At the GW (G0W0@HSE06) level, Na2BiIO6 (Fm-3m, #225) shows a computed band gap E_g of 3.16 eV.